Calculated properties

Formula; Space group; Case; Method; Remark; Result; experimental value
CuAg3V4O12; Immm; -; PET-MAD-S 1.6 (machine-learned potential); -; elastic-constant Debye temperature T_D 605.2 K; -
Ti3InAl2; P4/mmm; -; r2SCAN+D3(BJ)-ATM; -; formation enthalpy -0.39 eV atom⁻¹; -
Sn3PtTe8; P-3m1; -; SG4; -; mean atomic volume 28.0 Å³ per atom; -
Ba4In2O; P21/m; N_{O} center, substitution level 1/4; r2SCAN+SOC; -; electronic density of states near the Fermi level (within about 0.4 eV) 0.713 states/eV per atom; -
ZrTi3Pd12; P4/mmm; Zr_{Pd}^× center (site 1 of 5), 32-atom host supercell; r2SCAN+SOC; -; electronic density of states near the Fermi level (within about 0.4 eV) 0.433 states/eV per atom; -
MgHfAs2(11-20) surface; R3m; film thickness 3.8 Å; DFT-r2SCAN; -; specific surface energy 0.73 J m⁻²; -
Pt4Pd5Ge4(101) surface; I4/m; film thickness 3.7 Å; DFT-HSE06; doubtful: it includes the strain energy of another functional's geometry; specific surface energy 1.41 J m⁻²; -
In2GeSTe2; I4mm; O_{S} center, substitution level 1/5; SevenNet-l3i5 (machine-learned potential); -; energy of substitution -1.32 eV; -
Pd2AuAg2In2(100) surface; C2/m; film thickness 9.1 Å; DFT-PBEsol; -; electronic density of states near the Fermi level (within about 0.2 eV) 0.390 states/eV per atom; -
Ga5Al3N6As2; P3m1; V_{As}^× center (next to 4 Ga), 48-atom host supercell; DFT-PBEsol; -; electronic density of states near the Fermi level (within about 0.4 eV) 0.088 states/eV per atom; -
NiCl2; P63mc; Se substituting for Cl (site 2 of 2), 1 in 16; r2SCAN+rVV10; -; "M_tot per cell 15 μ_B; largest local spin magnetic moment μ_spin 1.593 μ_B"; -
MoZnInF6; P312; Mo_{i}^× center, supercell size: 27 atoms, reference: pure elements; DFT-PBEsol; -; energy of formation 5.31 eV; -
Pt4Ni4Ga(110) surface; I4/mmm; film thickness 11.1 Å; DFT (LDA); doubtful; WF 5.45 eV; -
WTiMo2S8; P3m1; Cr_{Mo} center (site 1 of 2), substitution level 1/6; DFT-r2SCAN; -; electronic density of states near the Fermi level (within about 0.4 eV) 0.143 states/eV per atom; -
AgCl (silver(I) chloride); P42/mnm; (110)-oriented surface, film thickness 7.5 Å; DFT-PBEsol; doubtful: the cells may differ in a second way, such as a distortion that only some of them made, so their differences needn't come from the stated change; EA 4.32 eV; AgCl (Fm-3m): electron affinity = 3 eV
SiGeO4; Cmmm; neutral Ge vacancy, 24-atom cell, from the pure elements; SevenNet-l3i5 (machine-learned potential); -; energy of formation 10.88 eV; -
Hf4Ta2NbC7; C2/m; -; DFT-PBEsol; -; "electronic density of states near the Fermi level (within about 0.4 eV) 0.255 states/eV per atom; excess enthalpy over a mechanical mixture of C2/m Hf4Nb3C7 and C2/m Hf4Ta3C7 -0.932 meV/atom"; -
Rb2NbF2Br4(110) surface; C2/m; film thickness 5.9 Å; PET-MAD-S 1.6 (machine-learned potential); -; specific surface energy 0.08 J m⁻²; -
HfPt5Al; P4/mmm; -; DFT-r2SCAN; -; "a 3.995 Å; length of lattice vector c 7.075 Å"; -
Rh2ZnGe; P4/mmm; -; DFT (LDA); -; "electronic density of states near the Fermi level (within about 0.2 eV) 0.381 states/eV per atom; mean Fermi velocity ⟨v_F⟩ 4.471 10⁵ m/s"; -
Hf4GaAsN2; P-6m2; -; r2SCAN+SOC; doubtful: it includes the strain energy of another functional's geometry; formation enthalpy -1.29 eV atom⁻¹; -
TiNbCN; I41md; -; DFT-PBEsol; without LO-TO splitting; highest Γ-point phonon frequency 667 cm⁻¹; -
MgAgPdZn; Pmmm; -; DFT-HSE06; doubtful: it relaxed to a cell whose proportions differ from the given one's by over 8%; "electronic density of states near the Fermi level (within about 0.4 eV) 0.287 states/eV per atom; excess enthalpy over a mechanical mixture of P4/mmm MgAg2Zn and P4/mmm MgPd2Zn 23.60 meV/atom"; -
FeSb2O6(100) surface; P42/mnm; film thickness 7.0 Å; DFT-PBEsol; doubtful: the result may have an error that comes from the set-up or the analysis; largest local spin magnetic moment μ_spin 3.510 μ_B; -
PdSn; -; (110) film, about 10 Å thick, with Ge for the outermost Sn; rev-vdW-DF2; -; calculated bandgap energy 0.00 eV; -
LaIrSn3; I4mm; -; PET-OMAD-S (machine-learned potential); -; formation enthalpy -0.60 eV atom⁻¹; -
CaIn2O4 (calcium indium oxide); Cmcm; V_{Ca}^× center, 28-atom host supercell; DFT-r2SCAN; -; "M_tot per cell 2 μ_B; largest local spin magnetic moment μ_spin 0.587 μ_B"; -
HgZnSeTe; R3m; -; DFT-HSE06; -; "calculated largest energy gap near the Fermi level 0.604 eV; calculated gap between the highest occupied and lowest unoccupied levels 0.604 eV"; -
TaIr; Pmma; Ge substituting for Ir (site 1 of 2), 1 in 12; OFR2; -; energy of substitution 1.16 eV; -
Sn4GeS5Se5; Cm; 2D slab, 2-layer; DFT (LDA); doubtful; EA 5.99 eV; -
MgSc3Fe8; R3m; V_{Fe}^× center (site 3 of 4), supercell size: 36 atoms, reference: pure elements; PET-OMat-S (machine-learned potential); -; energy of formation 2.35 eV; -
TiTa5Pt2; P-4m2; V_{Pt}^× center, 32-atom host supercell; DFT-HSE06; -; electronic density of states near the Fermi level (within about 0.4 eV) 0.585 states/eV per atom; -